Computed values

Mo4TaSc in F-43m, cubic, W-for-Mo substitution (W_Mo), 25% W; GGA-PBE; lattice parameter a: 7.515 angstrom; average distance from the dopant site to its 6 nearest neighbors: 2.665 angstrom; ΔV_atom/V_atom: 0.532 %
α-quartz germanium oxide(0001) in P3_121, trigonal, 7.5 Å film; PET-OMAD-S+D3(BJ) (machine-learned potential); E_surf: 1.1 J/m^2
FeCrAs2(010) in Pmc2_1, orthorhombic, 12.1 Å film; GGA-PBEsol; nearest-neighbor distance averaged over all atoms: 2.323 angstrom; separation of the film's two opposite outermost atomic planes: 10.73 angstrom; minimum nearest-neighbour distance: 2.254 angstrom
Mn3MgCaO8 in Cm, monoclinic; GGA-PBEsol; formation enthalpy: -2.2 eV per atom
HfMoN2 in P-6m2; GGA-PBEsol (remark: without LO-TO splitting); highest phonon wavenumber at q = 0 (without LO–TO splitting): 542 cm-1
GeC3Si12 in I-4m2, tetragonal; PET-MAD-S 1.6 (machine-learned potential); formation enthalpy: 0.2 eV per atom
Bi2Te2Se in R-3m, rhombohedral, 2D form, 1 layer; HSE06@PBE; electron affinity (EA): 4.3 eV
Al6AsP5 in P31m, trigonal; GGA-PBE; average ε∞: 8.414